DFT results

Compound  Space group  Functional  Result
WPtAg  I4mm  r2SCAN meta-GGA  bulk modulus K 200 GPa
Sr$_2$IrGa$_3$  P$\bar{6}$m2  r2SCAN meta-GGA  E$_f$ -0.58 eV/atom